Sc8Ru2Al (Imm2) was studied in r²SCAN, where its bulk elastic modulus equals 83 GPa.
lithium metaperiodate (P21/c) was studied in r²SCAN, where its bulk elastic modulus equals 29 GPa.
Within r²SCAN+U, CaV4O9 (P4/n) is found to have a bulk elastic modulus of 65 GPa.
Measurements on Sm (α, R-3m) find a bulk modulus of 37.8 GPa (298 K). dhcp samarium metal was studied in r²SCAN, where its bulk elastic modulus equals 36 GPa.
Sr4P3 (I-43d) was studied in r²SCAN+rVV10, where its bulk elastic modulus equals 45 GPa.
CuPSe3 (C2/m) was studied in r²SCAN+rVV10, where its bulk elastic modulus equals 28 GPa.
K2P3 (Fmmm) was studied in r²SCAN+rVV10, where its bulk elastic modulus equals 21 GPa.
Within r²SCAN, Sc3GaO (C2/c) is found to have a bulk elastic modulus of 90 GPa.